Formula  Symmetry  Case  Method  Remark  Result
a-InGaZnO4 (6.9 OH/nm²)  -  Ga atom (bonded to 3 C, and to O of the surface) of intact adsorbed GaMe3, θ = 0.86 nm⁻²  r2SCAN ΔSCF on r2SCAN+rVV10 geometries  its lab check passed, but had no case like this; one small patch, and a learned potential made the glass; the surface is metastable, as it has a lower form; at best metastable, as a reacted form is lower  core-level Ga 2p3/2 binding-energy shift (relative to the substrate's own line) -0.66 eV; initial-state part of the Ga 2p3/2 shift (relative to the substrate's own line) -0.71 eV; final-state (screening) part of the Ga 2p3/2 shift (relative to the substrate's own line) 0.05 eV
pristine (100) face of TiN  -  ordered monolayer of the alkyne C10H18 (R-C≡CH → RCC* + ½ H2, R = octyl), 1-molecule cell, 3.74 molecules/nm²  r2SCAN+rVV10 on rev-vdW-DF2 geometries  this kind of calculation missed its lab check; such changes were mostly too negative  change in work function on coating 0.87 eV
hydroxylated monoclinic ZrO2(-111) facet bearing 4.5 bridging OH groups per square nanometer  -  reaction MoCl5 → MoCl4* + Cl*, simulation cell cross-section 1.33 nm²  HSE06-D3(BJ)//r2SCAN+rVV10  r2SCAN+rVV10 missed its lab check on barriers; an unconfirmed saddle; other bonds change too; the saddle may be that of another motion  transition-state energy (relative to the separated reactants) -3.42 eV
the second intermediate in the aqueous cleavage of the Ge-Ge bond of Ge(OH)2-Ge on an edge of a ten-atom cage cut from germanium and capped with H, as on a (100) face (a cluster model of germanium) by HF  -  3 further explicit waters, etchant at 1 mol/L, associative path; at this point: with the bond broken and a new group on the center  ωB97M-V/SMD//B3LYP-D4  -  intrinsic atomic orbital charge on the central Ge 1.39 e; intrinsic atomic orbital charge on the leaving Ge -0.37 e; Ge-F Wiberg bond order (new bond) 0.59
O dangling bond (backed by three Hf) near the interface of amorphous HfO2 on monolayer WS2  -  z = 1.9 Å into amorphous HfO2, with z = 0 at interface 1  HSE06+D3(BJ)  one site in one model; shallow levels aren't counted  stable charge across the gap of monolayer WS2 -1 e
CoAl  Pm-3m  free-standing 1.2 nm thick (110) film, 6 atomic layers, with 8.9 F atoms/nm² adsorbed in an ordered layer on the top face  RPBE on rescaled PBEsol geometries  this method missed its lab check on elements' work functions  work function (mean of the top and bottom faces) 4.88 eV
ZrO2:Y (Pca2₁, 6.25% cation-site substitution, 1.56% of O sites vacant for charge balance)  -  (001) film, +1% biaxial strain, one Zr30Y2O63 SQS, lowest-barrier unconstrained switching path found, 32 f.u.  HSE06 on r2SCAN+rVV10 geometries  -  calculated band gap (at the transition state) 5.15 eV
α-quartz GeO2  P3121  N on O's site  DFT-HSE06  this charge state isn't settled  distance from the N atom to its nearest neighbour, O (charge +5) 1.06 Å; displacement of the N atom from the lattice site (charge +5) 0.84 Å; distance from the N atom to its nearest neighbour, O (charge +4) 1.14 Å; displacement of the N atom from the lattice site (charge +4) 0.84 Å; distance from the N atom to its nearest neighbour, Ge (charge 0) 1.83 Å; displacement of the N atom from the lattice site (charge 0) 0.16 Å
cyclo[C(CHCH)CCHCHCH]_ad + O_ad → cyclo[C(CCH)CCHCHCH]_ad + OH_ad on the (211) surface of Ir  -  -  rev-vdW-DF2  this method missed its lab check  activation barrier from the separately adsorbed reactants 2.11 eV
substrate-free HfO2 film 5 cation layers thick, cut parallel to the (001) plane of the non-polar Pbcn crystal  -  orientation given in the axes of a 4.9 × 5.7 × 5.2 Å cell, both faces clean  r2SCAN+rVV10  not checked against measurements; the k-mesh can miss a band edge  electron affinity (from the bulk band edge, mean of both faces) 2.29 eV
hydroxylated rutile SnO2(110), with 4.7 terminal OH and 4.7 bridging OH per nm², after adsorbing 3.1 HF per nm²  -  1.29 nm^2 surface supercell  RPBE//r2SCAN+rVV10  sensitive to the slab's thickness  shift of the vacuum level from the unmodified surface (against the potential deep in the slab) -0.08 eV
NiAl  Pm-3m  P trapped at a vacancy of Al, P next to 8 Ni and 6 Al  PBEsol on rescaled r2SCAN geometries  not checked against measurements; the lone vacancy reconstructs, with one Ni atom moved from its own site to a site of Al  binding energy of interstitial P to the vacancy (positive if they attract, without zero-point energy) 5.25 eV; binding energy of interstitial P to the vacancy (positive if they attract, with zero-point energy from r2SCAN) 5.28 eV
HfO2:La (Pca2₁, 6.25% cation-site substitution, 1.56% of O sites vacant for charge balance)  -  (001) film, -2% epitaxial strain, one Hf30La2O63 SQS supercell  DFT-r2SCAN  not checked against measurements  mean static permittivity (at fixed strain) 21.3; static permittivity normal to the film (at fixed strain) 23.4; mean optical permittivity 4.71; static permittivity along the long axis a (at fixed strain) 18.9; static permittivity along b (at fixed strain) 21.7; static permittivity along the polar axis c (at fixed strain) 23.4
Hf5Rh2In4 intermetallic  Pbam, #55  r²SCAN geometry, c < a < b setting  DFT-HSE06  -  mean Fermi velocity 6.44 ×10⁵ m/s
the reaction SiH2N(CH3)2* → N(CH3)2* + SiH2* on Si-terminated hexagonal MoSi2(10-11)  -  -  harmonic transition-state theory on optB88-vdW//rev-vdW-DF2  the same calculation in rev-vdW-DF2 missed its lab check on barriers; further bonds break past the saddle  log10 of the backward rate constant in s⁻¹ (300 °C, per site at unit coverages) 9.2
an extra O atom in amorphous Ir45Ta55  -  in one cell, at the highest saddle of the easiest endless path, with nearby atoms Ta 2.01, Ta 2.04, Ta 2.12, Ir 2.21 Å away, without zero-point energy  DFT-r2SCAN  not checked against measurements; a site's energy may be too low, if the glass itself settled; for H in metallic glasses such barriers are mostly above the measured ones; a learned potential made the glass  activation energy of diffusion 2.27 eV
SiO2 layer on Si0.5Ge0.5(001) strained to match silicon in-plane  -  Si dangling bond (backed by two Si and one Ge, a model of the Pb1 centre) near the interface, 1.0 Å into the Si0.5Ge0.5 from interface 1, total charge +1, reaction: Si-H + H in a bond of the channel → bare Si + H2  DFT-HSE06  one path at one site in one model; the reactants have a lower arrangement; this method missed its lab check  forward barrier 0.67 eV; reaction energy (final less initial state) -0.03 eV
w-Zn0.67Mg0.33O with 8.33% Al and 4.17% compensating vacancies on the cation sublattice  -  σ = 0, single SQS configuration, Zn26Mg16Al4O48  DFT (LDA)  not checked against measurements  lattice constant a 3.198 Å; lattice constant c 5.040 Å
diamond cubic Si  Fd-3m  Mg on Si's site, in its lowest form at each charge  DD-r2SCAN  the spin is unsure  isotropic principal value of the elastic dipole (positive if it expands the crystal) (charge +1, Fermi level at the valence band top) 7.7 eV
amorphous 2:1:1 indium-gallium-zinc oxide  -  O atom (bonded to 1 In and 4 Zn at 2.00 to 2.42 Å), pristine structure from quench run 4  DFT-r2SCAN  such values missed their lab check; a learned potential made the glass  quadrupole coupling C_Q of ¹⁷O 1.74 MHz; field-gradient asymmetry η 0.50
free pair of neutral hydrogen and rhodium atoms  -  lowest state identified, atoms colliding head-on, vs. initial relative kinetic energy  scalar-relativistic LDA  not checked against measurements  distance of closest approach (at 1 eV) 1.045 Å; distance of closest approach (at 3 eV) 0.988 Å; distance of closest approach (at 10 eV) 0.863 Å; distance of closest approach (at 30 eV) 0.701 Å; distance of closest approach (at 100 eV) 0.508 Å; distance of closest approach (at 300 eV) 0.343 Å
LiPt7 intermetallic  Fm-3m, #225  r2SCAN-relaxed structure  LAK  -  ballistic conductance per area (across the (001) plane) 1.37 ×10¹⁵ S/m²; ballistic conductance per area (across the (110) plane) 1.37 ×10¹⁵ S/m²; ballistic conductance per area (across the (111) plane) 1.29 ×10¹⁵ S/m²
tetragonal P42/nmc Hf0.5Zr0.5O2 co-doped with La on 6.25% of cation sites and F on 3.12% of anion sites  -  σ = 0, single SQS configuration, Hf15Zr15La2O62F2  DFT-r2SCAN  not checked against measurements; the tetragonal cell is distorted, and is tetragonal only on average  mean optical permittivity 4.77
3C-GaP  -  C interstitial (C_i)  r2SCAN with HSE06 band edges  a lower state may be missing; such peaks were too low in GaN  emission peak if radiative (electron capture at charge +1) 0.53 eV